Computed values

trigonal Hf1 N6 Nb4 Ta1 [P3m1, no. 156] by TPSS => electronic density of states near the Fermi level (within about 0.4 eV) 0.236 states/eV per atom
CoZnO2 [R-3m], started as R-3m by PBE => net magnetic moment μ 0.75 μB/atom
Al2CS [R-3m], -1% uniaxial strain along [1-100] by PBE => average transverse strain 0.146 %
cubic C1 Nd1 Rh3 [Pm-3m, no. 221], -1.5% (001) biaxial strain by r2SCAN => mean atomic volume 14.7 Å3/atom
HfZrTi2O8 [Pm], +1% uniaxial strain along [001] by PBE => a-axis lattice constant 6.196 Å, b lattice parameter 3.880 Å, unit-cell edge length c 9.475 Å, ρ 3.599 g/cm3, average nearest-neighbor distance 1.898 Å, shortest Hf nearest-neighbour distance 1.930 Å
tetragonal O6 Pb2 Sn1 Zr1 [I4mm, no. 107] by WC => orientationally averaged effective hole mass (harmonic average) 0.654 mₑ
ordered HfSnTe0.5S1.5Se2, 2D form, in-plane εxx = εyy = +1% by PBE => E_strained − E_unstrained 1.297 meV/atom, mean normal membrane stress (tension positive) 0.538 N/m
monoclinic ordered Sn0.5Si0.5S2 [P2, no. 3] by PBE => ρ 2.946 g/cm3, average nearest-neighbor distance 2.231 Å, a-axis lattice constant 7.092 Å, b lattice parameter 5.926 Å, unit-cell edge length c 11.07 Å, angle between the a and c axes of the conventional cell 90.50 deg
orthorhombic C3 Hf1 Ta2 [Immm, no. 71], +1.5% (001) biaxial strain by PBEsol => electronic density of states near the Fermi level (within about 0.2 eV) 0.271 states/eV per atom, E_strained − E_unstrained 10.41 meV/atom, avg. in-plane stress (+ = tension) 9.559 GPa
tetragonal Fe1 Nb1 O6 Pb2 [P4/mmm, no. 123], +0.8% strain applied along the [001] axis by LDA => net magnetic moment μ 0.34 μB/atom
trigonal S2 Se2 Ta1 W1 [P3m1, no. 156], 2 GPa by PBE+D3(BJ) => electronic density of states near the Fermi level (within about 0.2 eV) 0.433 states/eV per atom
Ta2W3N5 [P-6m2], on the lattice of V2W3N5 by PBE => electronic density of states near the Fermi level (within about 0.2 eV) 0.316 states/eV per atom